Computed values

[SevenNet-l3i5+D3(BJ) (machine-learned potential)] GaAlN2 [P3m1]: volume = 10.9 Å^3/atom
[GGA-PBE] HfZrN2 [P4/nmm], +1% biaxial strain in the (001) plane: volume = 12.1 Å^3/atom